First-principles data

1. cesium iron gold fluoride (Cs$_{2}$FeAuF$_{6}$) (space group Fm$\bar{3}$m): r²SCAN with spin-orbit coupling in second variation μ$_{orb}$ of the most magnetic atom (r2SCAN) -0.002 μB
2. ordered RaTe$_{0.8}$Se$_{0.2}$ (space group I4/m): r2SCAN ΔE$_{f}$ -2.04 eV per atom